DFT results

Within r2SCAN, Pt$_{5}$Ir$_{4}$ [#139] is found to have a formation energy of 0.09 eV per atom.

Within r2SCAN+rVV10, ordered TiSSe$_{0.5}$Te$_{0.5}$ [#6] is found to have a formation energy of -1.18 eV per atom.

HgAsP [#5] was studied in PBEsol, where its formation energy equals 0.09 eV per atom.

Mo3MnAl2C2 [P3m1] was studied in RPA@PBEsol (remark: doubtful: it includes the strain energy of another functional's geometry), where its formation energy equals -0.19 eV per atom.

La2SiBr2 [R-3m] was studied in rVV10, where its formation energy equals -1.58 eV per atom.

AgPdV$_{2}$S$_{4}$ [#149] was studied in PBEsol, where its formation energy equals -0.79 eV per atom.

Within PBEsol, PbAl$_{2}$MgO$_{6}$ [#146] is found to have a formation energy of -2.38 eV per atom.

Within HSE06, BaLa2Co [R-3m] is found to have a formation energy of 0.13 eV per atom.

Within r2SCAN, MgBaAsH [#129] is found to have a formation energy of -0.99 eV per atom.

NiFe$_{5}$Mn [#160] was studied in MACE-MPA-0 (machine-learned potential), where its formation energy equals 0.07 eV per atom.

NiFe$_{3}$ [#123] was studied in MACE-MPA-0 (machine-learned potential), where its formation energy equals 0.02 eV per atom.

Al$_{4}$PtRu$_{2}$ [#166] was studied in PBEsol, where its formation energy equals -0.63 eV per atom.

Within TM, Sn$_{3}$Pd$_{2}$Hf$_{3}$ [#189] (remark: doubtful: it includes the strain energy of another functional's geometry) is found to have a formation energy of -0.61 eV per atom.

NaHTe [#129] was studied in r2SCAN+D4, where its formation energy equals -0.48 eV per atom.

Ta4AlSn [I422] was studied in HSE06, where its formation energy equals -0.02 eV per atom.

Pb2Zn5S7 [R3m] was studied in PBEsol+D3(BJ) (remark: doubtful: it includes the strain energy of another functional's geometry), where its formation energy equals -0.67 eV per atom.

Within HSE06+D3(BJ), ScAl2B5N8 [P3m1] is found to have a formation energy of -0.41 eV per atom.

Within PBEsol, Ni$_{9}$LuLa$_{2}$ [#166] is found to have a formation energy of -0.35 eV per atom.

Mg$_{6}$BeTe$_{7}$ [#146] was studied in WC (remark: doubtful: it includes the strain energy of another functional's geometry), where its formation energy equals -0.75 eV per atom.

Within r2SCAN, K$_{5}$H$_{4}$Br [#166] is found to have a formation energy of -0.63 eV per atom.

WMoO5 [Pmma] was studied in PBEsol, where its formation energy equals -2.00 eV per atom.

Within MACE-MPA-0 (machine-learned potential), Ti$_{4}$CO$_{2}$N [#123] is found to have a formation energy of -1.98 eV per atom.

Within r2SCAN+SOC, Ga$_{2}$TlAg$_{3}$Se$_{6}$ [#82] (remark: doubtful: it includes the strain energy of another functional's geometry) is found to have a formation energy of -0.44 eV per atom.

Within PBEsol, Mo$_{4}$SiC$_{2}$P [#187] is found to have a formation energy of -0.24 eV per atom.